trigonal Bi2H2ClI3 [P3m1, No. 156] by PET-OMat-S+D3(BJ) (machine-learned potential) -> lowest optical phonon at the zone centre (negative if imaginary) -95.04 cm⁻¹
MgBi2Te4 [R-3m] by HSE06+D3(BJ) -> lowest optical phonon at the zone centre (negative if imaginary) 33.67 cm⁻¹